Within the study of a defect (r2SCAN, against HSE06's band edges), H_i in Be2PoTe (space group I-42d) is found to have an energy of formation of the defect with the Fermi energy at the gap centre, in the growth limit that favours it of 1.53 eV.

Interstitial H in CaIn2P2 (space group R-3m) was studied in the study of a defect (r2SCAN, against HSE06's band edges), where its energy of formation of the defect with the Fermi energy at the gap centre, in the growth limit that favours it equals 1.73 eV.

Within the study of a defect (r2SCAN, against HSE06's band edges, with one trapped carrier's self-interaction removed), Sb on Te's site in MgZnBe2Te4 (space group Pc) is found to have an energy of formation of the defect with the Fermi energy at the gap centre, in the growth limit that favours it of 0.44 eV.

Within the study of a defect (r2SCAN, against HSE06's band edges), Cd_La in La4Mg3W3O18 (space group C2) is found to have an energy of formation of the defect with the Fermi energy at the gap centre, in the growth limit that favours it of 0.75 eV.